Computed values

With r²SCAN shifted to the HSE06 gap, we obtain for MgPa2S5 (Pbam, orthorhombic) a refractive index n (λ → ∞) of 3.93, an electronic part of the relative permittivity (εel) of 15.4, an optical constant n at 589 nm of 3.31, a Δn (long-wavelength limit) of 0.901, a birefringence Δn at 589 nm of 0.593 and an optical absorption edge at 1 μm⁻¹ (direct transitions only) of 0.67 eV.